Within r2SCAN molecular dynamics, the recoil ejection of F from the surface of initially bare TiN(100), then modified (added F: 8.4 per nm²) (kick along the outward normal to the F atom, which has 1 F-Ti bond to the surface and is outermost, 0.71 nm² cell at 0 K, one trajectory after a recoil of 6.553 eV) is found to have a kinetic energy of the F along the normal (at 6.92 fs) of 4.94 eV, a kinetic energy of the F along the normal (at 15.3 fs) of 3.11 eV, a kinetic energy of the F along the normal (at 24.01 fs) of 2.06 eV, a kinetic energy of the F along the normal (at 36.91 fs) of 1.39 eV and a kinetic energy of the F along the normal (at 52.22 fs) of 1.06 eV.
The recoil ejection of F from the surface of amorphous HfO2 with 6.7 OH per nm², then modified (OH replaced by F: 0.8 per nm²) (kick along the outward normal to the F atom, which has 1 F-Hf bond to the surface and is outermost, 1.19 nm² cell at 0 K, one trajectory after a recoil of 8.367 eV) was studied in r2SCAN molecular dynamics (remark: the fragment may still share charge with the slab where its flight was stopped; a learned potential made the glass), where its kinetic energy of the F along the normal (at 5.97 fs) equals 7.34 eV, its kinetic energy of the F along the normal (at 12.51 fs) equals 5.91 eV, its kinetic energy of the F along the normal (at 18.52 fs) equals 4.94 eV, its kinetic energy of the F along the normal (at 26.44 fs) equals 4.04 eV, its kinetic energy of the F along the normal (at 35.11 fs) equals 3.40 eV and its kinetic energy of the F along the normal (at 42.61 fs) equals 3.02 eV.
Within r2SCAN molecular dynamics, the recoil ejection of F from the surface of initially bare Si(100), with buckled dimers (p(2×2)), then modified (added HF: 1.7 per nm²) (kick along the outward normal to the F atom, which has 1 F-Si bond to the surface and is outermost, 1.18 nm² cell at 0 K, one trajectory after a recoil of 6.825 eV) is found to have a kinetic energy of the F along the normal (at 6.76 fs) of 5.24 eV, a kinetic energy of the F along the normal (at 14.83 fs) of 3.39 eV, a kinetic energy of the F along the normal (at 23.83 fs) of 2.16 eV, a kinetic energy of the F along the normal (at 35.83 fs) of 1.39 eV and a kinetic energy of the F along the normal (at 49.33 fs) of 1.05 eV.
The recoil ejection of F from the surface of initially bare W(110), then modified (added F: 4.7 per nm²) (kick along the outward normal to the F atom, which has 2 F-W bonds to the surface and is outermost, 0.85 nm² cell at 0 K, one trajectory after a recoil of 5.708 eV) was studied in r2SCAN molecular dynamics (remark: may be off, as the trajectory didn't conserve energy well), where its kinetic energy of the F along the normal (at 7.31 fs) equals 4.64 eV, its kinetic energy of the F along the normal (at 15.82 fs) equals 3.13 eV, its kinetic energy of the F along the normal (at 24.42 fs) equals 2.16 eV, its kinetic energy of the F along the normal (at 37.1 fs) equals 1.38 eV, its kinetic energy of the F along the normal (at 52.54 fs) equals 0.99 eV and its kinetic energy of the F along the normal (at 67.38 fs) equals 0.79 eV.